Calculations on tetragonal CaO6Ru2Sr (space group #121) with DFT-PBEsol yield a magnetic moment of 0.3 μB/atom.